Computed values

O at the Σ3 (112)[1-10] symmetric tilt grain boundary of bcc Mo, segregation site: most compressed Mo, boundary area per solute atom = 0.73 nm² by DFT-r2SCAN (remark: this method missed its lab check; the solute relaxes over 1 Å off that site) => segregation energy relative to an interstitial site in bulk Mo (negative = favorable segregation) 0.08 eV